Computed values

r2SCAN predicts that an O vacancy in amorphous InGaZnO4 of low density (4.75 g/cm³) (168-atom sample no. 2) (remark: a learned potential made the glass; not checked against measurements) has a long-range diffusion barrier relative to the most stable site, q = +2 of 1.88 eV.